First-principles data

We ran RPBE//rev-vdW-DF2 on the reaction Ru(Me-amd)2(CO)2* → Ru(Me-amd)(CO)2* + Me-amd* on Ru(0001) precovered with 5.7 NH per nm² (1.59 nm² cell, Me-amd: N,N'-dimethylacetamidinate) and found that its energy of the transition state relative to the gas-phase reactant is 1.51 eV.